{"compound": "Pbam Ru5Si3(010) on Fd-3m Si(110)", "method": "r2SCAN+rVV10 with HSE06 band edges", "remark": "this method failed a lab check: a barrier's change between two metals on one substrate", "φ_Bn [eV]": 0.773, "φ_Bp [eV]": 0.343}
{"compound": "cubic LuPd(100) contact to trigonal CaSb₂O₆(101̄2)", "method": "r2SCAN+rVV10 with HSE06 band edges", "remark": "this method failed a lab check: a barrier's change between two metals on one substrate", "φ_Bn [eV]": 0.0702, "φ_Bp [eV]": 4.73}
{"compound": "cubic RuAl(100) contact to hexagonal Si₃N₄(101̄0)", "method": "r2SCAN+rVV10 with HSE06 band edges", "remark": "this method failed a lab check: a barrier's change between two metals on one substrate", "φ_Bn [eV]": 3.20, "φ_Bp [eV]": 2.59}
{"compound": "Pm-3m LaPd3(100) on P42/ncm AuI(001)", "method": "r2SCAN+rVV10 with HSE06 band edges", "remark": "this method failed a lab check: a barrier's change between two metals on one substrate", "φ_Bn [eV]": 1.36, "φ_Bp [eV]": 0.741}
{"compound": "Ir(111) on BaO(001) (rock salt structure)", "method": "r2SCAN+rVV10 with HSE06 band edges", "φ_Bn [eV]": 1.90}
{"compound": "Nb on Si(001)", "experimental value": "Nb on Si: Schottky barrier for electrons = 0.59 eV (n-type; contact is a silicide of the listed metal), Schottky barrier for holes = 0.41 eV (p-type Si)", "method": "r2SCAN with HSE06 band edges", "remark": "this method failed a lab check: a barrier's change between two contacts on one III–V crystal; this method failed a lab check: a barrier's change between two nitrides or other such compounds on Si or Ge", "φ_Bn [eV]": 0.300, "φ_Bp [eV]": 0.819}
{"compound": "I-4 Ni3P(110) on Fm-3m BaF2(111), fit 2", "method": "r2SCAN+rVV10 with HSE06 band edges", "remark": "this method failed a lab check: a barrier's change between two metals on one substrate", "φ_Bn [eV]": 3.55, "φ_Bp [eV]": 5.29}
{"compound": "trigonal Co₂AlSi₂(0001) contact to cubic C(111)", "method": "r2SCAN+rVV10 with HSE06 band edges", "remark": "this method failed a lab check: a barrier's change between two metals on one substrate", "φ_Bn [eV]": 4.05, "φ_Bp [eV]": 1.25}
{"compound": "cubic LaRu₂(110) contact to rhombohedral Ga₂O₃(011̄2)", "method": "r2SCAN+rVV10 with HSE06 band edges", "remark": "this method failed a lab check: a barrier's change between two metals on one substrate", "φ_Bn [eV]": 0.759, "φ_Bp [eV]": 3.88}
{"compound": "CoSi₂/BeTe(001) Schottky junction", "method": "r2SCAN with HSE06 band edges", "remark": "this method failed a lab check: a barrier's change between two contacts on one III–V crystal; this method failed a lab check: a barrier's change between two nitrides or other such compounds on Si or Ge", "φ_Bn [eV]": 2.16, "φ_Bp [eV]": 0.245}
{"compound": "trigonal ZrTe₂(0001) contact to cubic LiBr(100)", "method": "r2SCAN+rVV10 with HSE06 band edges", "remark": "this method failed a lab check: a barrier's change between two metals on one substrate", "φ_Bn [eV]": 3.82, "φ_Bp [eV]": 2.31}
{"compound": "single-layer ZrS₂ contacted by Ru(0001)", "method": "r2SCAN+rVV10 with HSE06 band edges", "remark": "the sheet didn't stay whole; this method failed a lab check: a barrier's change between two contacts, against spectra", "φ_Bn [eV]": 0.749, "φ_Bp [eV]": 1.24}
{"compound": "single-layer MoSSe (S side down) contacted by Mo(110)", "method": "r2SCAN+rVV10 with HSE06 band edges", "remark": "this method failed a lab check: a barrier's change between two contacts, against spectra", "φ_Bn [eV]": 0.667, "φ_Bp [eV]": 1.28}
{"compound": "fcc Cu(100) contact to orthorhombic CoAsS(100), coincidence cell 4", "method": "r2SCAN+rVV10 with HSE06 band edges", "remark": "this method failed a lab check: a barrier's change between two metals on one substrate", "φ_Bn [eV]": 0.787, "φ_Bp [eV]": 0.998}
{"compound": "tetragonal NbP(001) contact to cubic SiGe(110)", "method": "r2SCAN+rVV10 with HSE06 band edges", "remark": "this method failed a lab check: a barrier's change between two metals on one substrate", "φ_Bn [eV]": 0.867, "φ_Bp [eV]": 0.142}
{"compound": "monoclinic TaSb₂(101̄) contact to cubic Rb₂O(100)", "method": "r2SCAN+rVV10 with HSE06 band edges", "remark": "this method failed a lab check: a barrier's change between two metals on one substrate", "φ_Bn [eV]": 2.15, "φ_Bp [eV]": 0.601}
{"compound": "Sn on Si(111)", "experimental value": "Sn on Si: Schottky barrier for electrons = 0.58 eV (100 to 200 K, n-type, polycrystalline contact, (111) and (100) faces, C-V)", "method": "r2SCAN with HSE06 band edges", "φ_Bn [eV]": 0.683, "φ_Bp [eV]": 0.436}
{"compound": "LaScO₃(010) covered by Fe(110)", "method": "r2SCAN+rVV10 with HSE06 band edges", "φ_Bn [eV]": 2.61}
{"compound": "amorphous Sc1O0.91N0.39 on 4H-SiC", "method": "r2SCAN with hybrid band edges", "remark": "a learned potential made the glass; this method failed a lab check: barrier for electrons", "ΔE_c (Sc₁O₀.₉₁N₀.₃₉ relative to 4H-SiC) [eV]": -0.248}
{"compound": "Pm-3m RuAl(100) on Fm-3m NiO(100)", "method": "r2SCAN+rVV10 with HSE06 band edges", "remark": "this method failed a lab check: a barrier's change between two metals on one substrate", "φ_Bn [eV]": 1.57, "φ_Bp [eV]": 3.05}
{"compound": "trigonal Sb₂Te(0001) contact to hexagonal ZnS(0001)A [4H polytype]", "method": "r2SCAN+rVV10 with HSE06 band edges", "remark": "this method failed a lab check: a barrier's change between two metals on one substrate", "φ_Bn [eV]": 1.42, "φ_Bp [eV]": 2.02}
{"compound": "monoclinic MoO₂(100) contact to layered LiNbO₂(0001)", "method": "r2SCAN+rVV10 with HSE06 band edges", "remark": "this method failed a lab check: a barrier's change between two metals on one substrate", "φ_Bn [eV]": 2.25, "φ_Bp [eV]": 0.114}
{"compound": "Rh2Si on Si(111)", "method": "r2SCAN with HSE06 band edges", "φ_Bn [eV]": 0.647, "φ_Bp [eV]": 0.472}
{"compound": "PdCoO₂/Ge(110) Schottky junction", "method": "r2SCAN with HSE06 band edges", "remark": "this method failed a lab check: a barrier's change between two nitrides or other such compounds on Si or Ge", "φ_Bn [eV]": 0.252, "φ_Bp [eV]": 0.401}